crystal, method, distance to the nearest Ni atom (at the easiest hop's saddle) [Å], height above the clean surface's outermost atom (at the easiest hop's saddle) [Å], Bader charge (at the easiest hop's saddle) [e], magnitude of its Hirshfeld spin moment (at the easiest hop's saddle) [μB]
isolated Sn adatom on Ni(111), RPBE, 2.51, 2.11, 0.44, 0.12